First-principles data

Crystal & Space group & Method & Result & experiment \\
\hline
SrPt$_2$ & Fd$\bar{3}$m, no. 227 & r²SCAN & mass density 13.27 g/cm³; ΔE vs. competing phases -74 meV atom⁻¹; atomisation energy per atom 5.33 eV/atom; N(E$_F$) 0.67 per eV per atom & density = 13.65 g/cm³ (Cu2Mg type (C15)) \\
SrYSnSb$_3$ & P3m1, no. 156 & r²SCAN & mass density 5.64 g/cm³; ΔE vs. competing phases 31 meV atom⁻¹; atomisation energy per atom 3.65 eV/atom; N(E$_F$) 0.22 per eV per atom & - \\
zinc-blende AlP & F$\bar{4}$3m, no. 216 & PBEsol & mass density 2.35 g/cm³ & density = 2.4 g/cm³ (cubic, 300 K) \\
YAgTa$_2$Te$_6$ & P$\bar{1}$, no. 2 & r2SCAN+rVV10 & mass density 7.91 g/cm³; ΔE vs. competing phases 48 meV atom⁻¹; atomisation energy per atom 4.56 eV/atom; N(E$_F$) 0.35 per eV per atom & - \\
AgGeBr$_3$ & P1, no. 1 & r2SCAN+rVV10 & mass density 4.96 g/cm³; atomisation energy per atom 2.83 eV/atom & - \\
Hf$_2$CuSi$_3$ & Imma, no. 74 & r²SCAN & mass density 8.92 g/cm³; ΔE vs. competing phases 5 meV atom⁻¹; atomisation energy per atom 5.71 eV/atom; N(E$_F$) 0.23 per eV per atom & - \\
Cs$_2$ZnOF$_2$ & Cmcm, no. 63 & r²SCAN & mass density 4.54 g/cm³; ΔE vs. competing phases 158 meV atom⁻¹; atomisation energy per atom 3.51 eV/atom & - \\
Ti$_4$GaB$_7$ & Cmcm, no. 63 & r²SCAN & mass density 4.91 g/cm³; ΔE vs. competing phases 66 meV atom⁻¹; atomisation energy per atom 6.38 eV/atom; N(E$_F$) 0.16 per eV per atom & - \\